Calculated properties

| Compound | Symmetry | Theory | Remark | Highest zone-center phonon [cm-1] |
|---|---|---|---|---|
| ordered PtSe1.2Te0.8 | P3m1 | r2SCAN+D3(BJ) | without LO-TO splitting | 208 |
| CsPH2 | Imm2 | r2SCAN | without LO-TO splitting | 2337 |